| formula | symmetry | case | theory | remark | result |
|---|---|---|---|---|---|
| Ta2O5 (amorphous) | - | reaction Ta-O + HCl → Ta-Cl + H-O of one molecule with one Ta-O bond, breaking one 2.01 Å bond, chosen for its low saddle-point energy, between an attacked Ta with 5 O ligands and a leaving O linking 3 Ta at 100° and 141° to the bond | r2SCAN on r2SCAN+rVV10 geometries | the same calculation in r2SCAN+rVV10 missed its lab check on reaction energies; a learned potential made the glass; the search is unsure in glasses with a metal; the attacked bond doesn't fully break | reaction energy (from the free gas and the empty glass, negative if favourable) 0.47 eV |
| α-cristobalite SiO2(101) slab bearing 4.9 single silanols (≡Si-OH) per square nanometer of surface | - | band of the Si-O stretch of OH bonded to Si (2 modes per cell) at the reacting site before the step O-Ru(C5H5)* + H2O + H2O → O-Ru(OH)* + CpH + H2O (earlier: RuCp2 binds at O-H and loses Cp as CpH), cell covering 1.6 square nanometres | GGA-PBEsol | not checked against measurements; rough, from few k-points | infrared intensity (per cell, summed over both in-plane directions) 360 km/mol |
| monoclinic ZrO2 | P21/c | Al on Zr's site next to Si on Zr's site, in its lowest form at each charge | HSE | not checked against measurements | change in formation energy at a hydrostatic volume change of -1.5% (charge -1, Fermi level at the valence band top) -90 meV; change in formation energy at a hydrostatic volume change of +1.5% (charge -1, Fermi level at the valence band top) 104 meV; change in formation energy at -2% biaxial strain in the (001) plane (charge -1, Fermi level at the valence band top) -663 meV; change in formation energy at +2% biaxial strain in the (001) plane (charge -1, Fermi level at the valence band top) 416 meV; change in formation energy at -1% strain under uniaxial stress along [100] (charge -1, Fermi level at the valence band top) -75 meV; change in formation energy at +1% strain under uniaxial stress along [100] (charge -1, Fermi level at the valence band top) 83 meV |
| amorphous ZrO2 on amorphous Al2O3 | - | O atom (bonded to 2 Al at 1.74 Å and 1 Zr at 2.50 Å; 1.7 Å from the defect's centre; 1.8 Å into the amorphous Al2O3 from the interface) at an O vacancy (charge +2; 3.0 Å into the amorphous Al2O3 from the interface) in a stack | HSE | one small model of the interface; includes a wider rearrangement of the stack | intrinsic-atomic-orbital (IAO) charge of O (ground state) -0.92 e |
| 4H-SiC | - | fluorine in an interstitial position neighboring silicon-site scandium, 4H polytype, charge +1, spin 1/2, on the quasi-cubic site of Si, about Cs symmetry, nucleus: Si with 4 C at 1.86 to 1.89 Å, 4.47 Å from the atom with the most spin, mean of 2 alike | r2SCAN on HSE06 geometries | rough, as it's sensitive to the k-mesh; the isotropic part lacks core polarization | isotropic ²⁹Si hyperfine coupling a -3.54 MHz; axial ²⁹Si hyperfine coupling b (A∥ = a + 2b) -2.51 MHz |
| amorphous In-Ga-Zn oxide (In:Ga:Zn = 2:1:1) | - | Zn atom (bonded to 5 O; to 4 O without the defect; 3.00 Å from the defect) at an O vacancy with one H 3.4 Å away (charge -1; as H on metal; the missing O was bonded to 3 In and 1 Zn; the metals nearest to the vacant site are Ga at 1.6 Å, In at 1.7 Å, In at 2.4 Å, Zn at 3.0 Å and In at 3.6 Å) | LAK on r2SCAN geometries | such values missed their lab check; a learned potential made the glass; metals trap two of the electrons, and in HSE06 such forms are almost never as stable as charge +1 | quadrupole coupling C_Q of ⁶⁷Zn -10.2 MHz |
| INT1 for the aqueous HF2⁻ cleavage of Si-Si in SiF3-SiH2OH (cluster model of silicon) | - | 3 further explicit waters, etchant at 1 mol/L, associative path; at this point: adduct | B3LYP-D4/C-PCM | - | Si-Si distance (bond to the leaving group) 2.343 Å |
| short-circuited TaC(001)/Hf0.5Zr0.5O2(001)/TaC(001) heterostructure with Hf0.5Zr0.5O2 in the polar orthorhombic phase (Pca2_1) | - | single-domain ordered-alloy slab with 8 cation planes, rock-salt-structured TaC strained to match it, abrupt contacts, P = 0 for cubic fluorite | r2SCAN+rVV10 | not checked against measurements; the electrode is strained by up to 5.3% | out-of-plane polarization in the film's middle as a share of the bulk's 74 % |
| thermal ALD of NiSi on Ni/Si-terminated NiSi(111) from Ni(iPr-amd)2, then SiH3Cl | - | doses: 10 Pa for 2 s then 100 Pa for 10 s, with 5 s purges, iPr-amd: N,N'-diisopropylacetamidinate | a mean-field microkinetic model on optB88-vdW//rev-vdW-DF2 (worse than guessing on published processes) | this model missed its lab check; growth from the precursor alone may be false; the precursor already loosens a ligand as it lands; the model has no sink for the precursor's carbon, so any that stays limits growth; some by-products' volatility is assumed; no growth of NiSi, with solid C favoured; that may be false, as this functional puts deposition too far uphill; not yet steady | net Si growth per cycle (200 °C) 0.091 atoms/nm²; net Ni growth per cycle (400 °C) 0.14 atoms/nm²; net Si growth per cycle (400 °C) 0.28 atoms/nm² |
| Si(110):H with a single H on every topmost Si atom | - | Ru atom (bonded to 4 O) of intact adsorbed RuO4, surface coverage 0.80 nm⁻² | r2SCAN on r2SCAN+rVV10 geometries | at best metastable, as a reacted form is lower; a bond of the surface opens; less sure, as electrons probably drifted into a level that the hole pulls down | Bader charge of Ru (with the core hole, counting its charge) 1.45 e; adsorbate's gain of Bader electrons with the core hole (which overstates the charge transfer) 0.82 |
| diffusion of the pair of substitutional Al and a vacancy on Ti sites along the Σ5 (210)[001] symmetric tilt grain boundary in rock-salt TiN | - | - | r²SCAN | not checked against measurements | migration barrier (along [001]) 3.57 eV; migration barrier (along [1-20]) 3.68 eV; migration barrier in the easiest direction minus the bulk's -0.24 eV; migration barrier in the easiest direction minus the bulk's, plus the segregation energy -0.88 eV |
| vapor-phase oxidative addition (OA) step Pt(CH3)2(CO) + GeH4 → PtH(GeH3)(CH3)2(CO) | - | - | ωB97X-D3(BJ) | - | Hirshfeld charge on the Pt in the first reactant 0.26 e; Ge-H distance (reacting bond in the second reactant) 1.53 Å; Ge-H Mayer bond order (reacting bond in the second reactant) 0.96; Hirshfeld charge on the Ge in the second reactant 0.24 e |
| formation of [Ti(C5H7O2)(H2O)4]²⁺ and 2 H2O from [Ti(H2O)6]³⁺ and C5H7O2⁻ in aqueous solution | - | ligand, in any protonation state: acetylacetonate | LC-ωPBE-D3(BJ)/SMD//B3LYP-D4 with no outer waters | the same calculation in ωB97M-V/SMD missed its lab check; the method's mean absolute error on like measurements is 10.4 log units | log10 of the binding constant at 25 °C 25.8 |
| amorphous multicomponent oxide with In, Ga and Zn cations in a mole ratio of 2:1:3 | - | In atom (bonded to 5 O at 2.02 to 2.20 Å), defect-free quenched configuration #5 | HSE06 on r2SCAN geometries | such values missed their lab check, which had only other elements; a learned potential made the glass | quadrupole coupling C_Q of ¹¹⁵In -131 MHz |
| Al(acac) adsorbed on Al/Cu-terminated θ-CuAl2(101) | - | acac: acetylacetonate | RPBE//rev-vdW-DF2 | the same calculation in rev-vdW-DF2 missed its lab check | formation energy (against Al(s), CH4(g), H2O(g) and H2(g)) 5.36 eV |
| adsorbate-free β-Si3N4(0001) | - | surface N atom (bonded to 2 Si, and to C of the adsorbate; 0.2 Å below the adsorbate-free surface's top heavy atom) beside reacted octafluorocyclobutane (split into C4F5 (on N and Si) and 3 × F (on Si)), surface coverage 0.67 nm⁻² | HSE06 ΔSCF on r2SCAN+rVV10 geometries | its lab check passed, but had no case like this; the surface is metastable, as it has a lower form; other products may be lower | core-level N 1s binding energy (from the vacuum level of the adsorbate-free surface, calibrated to one measured line) 404.22 eV; core-level N 1s binding-energy shift (relative to the substrate's own line) 1.56 eV |
| fluorinated In2O3(111) surface of the bixbyite phase at a F coverage of 3.4 nm⁻² | - | reaction In* + N2H4(g) → In(N2H4)* at a top In atom (originally bonded to 3 O and 3 F), simulation cell with a 1.78 nm² cross-section parallel to the surface | ωB97M-V//r2SCAN+rVV10 | not checked against measurements; a state may be metastable | reaction energy of the ligand's uptake -0.94 eV |
| SiH3N(CH3)2* → SiH2N(CH3)2* + H* on O-precovered, Si-terminated tetragonal WSi2(112) (12.9 O/nm²) | - | 1.24 nm² of surface per periodic cell | harmonic transition-state theory on optB88-vdW//rev-vdW-DF2 | the same calculation in rev-vdW-DF2 missed its lab check on clean surfaces' barriers; the surface itself rearranges; may include a further rebuilding of the surface; may be too fast, as any rise to the separated fragments isn't counted | log10 of the forward rate constant in s⁻¹ (200 °C) -1.1; log10 of the forward rate constant in s⁻¹ (300 °C) 1.3; log10 of the forward rate constant in s⁻¹ (400 °C) 3.0 |
| a-In-Ga-O (cation ratio In:Ga = 1:2) | - | O atom (bonded to 2 In and 1 Ga; 3.30 Å from the defect) at interstitial H (charge +1; as a hydroxyl; nearest metals Ga at 2.4 Å, In at 2.6 Å, In at 2.7 Å, In at 3.0 Å and Ga at 3.1 Å) | r²SCAN | not checked against measurements; a learned potential made the glass; without the cell's charged background, about 0.2 eV higher per unit of positive charge; with the core hole its sign may differ | initial-state O 1s binding-energy shift (relative to its element's mean in the defect-free film) -0.79 eV; initial-state O 1s binding-energy shift (relative to the same atom without the defect) -0.06 eV |
| free-standing Hf0.5Zr0.5O2 slab (parent phase: polar orthorhombic Pca21, orientation: (001), cation layers: 6) | - | polarization along c, alternating Hf and Zr planes, 1×2 surface cell, 2 × (OH⁻ on +P, H⁺ on −P), 2 La on Hf sites and 1 O vacancy per 53 Å² cell, dopants mid-film | r2SCAN+rVV10 | not checked against measurements | mean change on doping in the bond vectors of cation layer 1 (counted from the polarization's positive face) 0.04 Å; mean change on doping in the bond vectors of cation layer 2 (counted from the polarization's positive face) 0.06 Å; mean change on doping in the bond vectors of cation layer 3 (counted from the polarization's positive face) 0.21 Å; mean change on doping in the bond vectors of cation layer 4 (counted from the polarization's positive face) 0.45 Å; mean change on doping in the bond vectors of cation layer 5 (counted from the polarization's positive face) 0.53 Å; mean change on doping in the bond vectors of cation layer 6 (counted from the polarization's positive face) 0.49 Å |
| Si–Si bond cleavage in the silicon cluster model Si(OH)3-Si(OH)3 by OH⁻ in aqueous solution | - | 3 additional explicit H₂O, etchant at 1 mol L⁻¹, associative reaction path | ωB97M-V/SMD//B3LYP-D4 | this method missed its lab check; B3LYP-D4 and ωB97M-V disagree, so the saddle may be misplaced | gas-phase electronic part of the Gibbs energy barrier at 25 °C 28.6 kJ/mol; continuum solvation part of the Gibbs energy barrier at 25 °C 20.9 kJ/mol; zero-point part of the Gibbs energy barrier at 25 °C -2.6 kJ/mol; thermal enthalpy part of the Gibbs energy barrier at 25 °C -0.1 kJ/mol; entropic (-TΔS) part of the Gibbs energy barrier at 25 °C 0.3 kJ/mol |
| (V_O + F) near the interface of amorphous SiO2 with overlying orthorhombic Hf0.5Zr0.5O2(100) | - | z = 1.9 Å into amorphous SiO2, with z = 0 at interface 1 | HSE | one site in one model | net spin moment (charge state 0) 1 μB; length of the F atom's shortest bond, to Si (charge state 0) 1.614 Å; intrinsic atomic orbital (IAO) charge of the F atom (charge state 0) -0.50 e; largest Hirshfeld spin of one atom, on Si (charge state 0) 0.60 μB |
| bare Cu(100) slab | - | C atom (bonded to 3 H and Si; one of 3 alike) of intact adsorbed SiMe3(NMe2), surface coverage 0.99 nm⁻² | RPBE ΔSCF on r2SCAN+rVV10 geometries | not checked against measurements; the hole is probably overscreened in this small cell | core-level C 1s binding-energy shift (relative to C bonded to 3 H and Si in gaseous SiMe3(NMe2), after adding the adsorbate-free surface's work function) -0.81 eV |
| reaction MoH2(EtCp)2* → MoH2(EtCp)* + (EtCp)* on Mo(110) precovered with 1.7 (EtCp) per nm² | - | 1.75 nm² of surface per periodic cell | RPBE//rev-vdW-DF2 | an adsorbate's ring lies on the surface, and has nearly left its metal; only an estimate, as no saddle converged | activation barrier from the adsorbed reactant 0.79 eV |
| W(NtBu)2(NMe2)2 adsorbed on bare GaAs(110) | - | not dissociated, surface concentration 0.55E14 cm-2 | r2SCAN+rVV10 | this method missed its lab check | adsorption energy (negative if bound) -1.46 eV |
| Si vacancy near the interface of a SiO2 layer on 4H-SiC(1-100) | - | site coordinated to 4 C in the 4H-SiC layer, at a distance of 3.8 Å from interface 2 | HISS | one site in one model; shallow levels aren't counted; the defect moves or rebonds away from this site | stable charge with the Fermi level at the VBM of 4H-SiC 2 e; stable charge with the Fermi level at the CBM of 4H-SiC -3 e |
| Al2SbAs | P-4m2 | F on Sb's site, an ordered alloy, with the pure elements as reservoirs | r2SCAN+rVV10 with HSE06 band edges | not checked against measurements | formation energy with Fermi level in mid gap -2.65 eV; most stable charge with Fermi level in mid gap 0.00 e |
| Pt(CH2CHCH2)2* + O* → Pt(CH2CHCH2)(CH2CCH2)* + OH* on Pt(111) | - | - | RPBE//rev-vdW-DF2 | this method puts whole depositions too far uphill | reaction energy (each species adsorbed separately) 0.00 eV |
| WC-type TaN | - | tantalum-site vacancy neighboring tantalum-site tungsten, at the lowest point of the migration energy curve | RPBE | not checked against measurements | local moment on the solute 0.0 μB; change in the total moment from the defect 0.5 μB |
| Al7BN8 | Cm, monoclinic | molybdenum in an interstitial position, ordered alloy | r2SCAN with HSE06 band edges | a lower state may be missing; less sure for a partly filled d or f shell; the carriers may be the host's own; a charge may not be stable; the host's gap may be too narrow | transition level above valence band (-1/-2) 4.70 eV; transition level below conduction band (-1/-2) 0.39 eV |
| Ruddlesden-Popper Sr4Ti3O10 with 1 K for Sr and 1 Ta for Ti in 2 formula units | - | lowest arrangement found, stress-free, space group C2, the ideal Ruddlesden-Popper cell's axes a ≤ b, single domain at 0 K and fixed strain | DFT-LDA | the same calculation in r2SCAN+rVV10 missed its lab check | permittivity between fields of ±1 MV/cm (along b) 86.2; polarization induced by 1 MV/cm (along b) 7.54 μC/cm²; energy density stored at 1 MV/cm (along b) 3.61 J/cm³ |
| polar Pca2₁ phase of Hf0.5Zr0.5O2 with 6.25 cat.% Sr and 6.25 cat.% W | - | stress-free, single Hf14Zr14Sr2W2O64 special quasirandom structure, collective polarization reversal through the nonpolar tetragonal intermediate | DFT-LDA | not checked against measurements | switching barrier 27.9 meV per formula unit; energy of the reversed state relative to the start, with the dopants left in place -12.2 meV per formula unit; spontaneous polarization (half the charge switched along c) 54.1 μC/cm² |